Calculations on Sn on Te's site in ZnTe [F-43m] (charge -2) with r2SCAN yield an on-site force constant of Sn (in any direction) of 10.9 eV/Å².